First-principles data

The (211) surface of Sc2Ir5GeB2 in P4/mbm was studied in r2SCAN meta-GGA, where its specific surface energy equals 2.00 J/m^2.

MgBaO2 in P3121, No. 152 was studied in r2SCAN meta-GGA, where its bulk modulus equals 86 GPa.

MnCu4Te4 in I-42m, No. 121 was studied in r2SCAN+rVV10, where its formation energy from the elements equals -0.16 eV/atom.

Within r2SCAN meta-GGA, RhCo3 in P-6m2, No. 187 is found to have a formation energy from the elements of 0.05 eV/atom.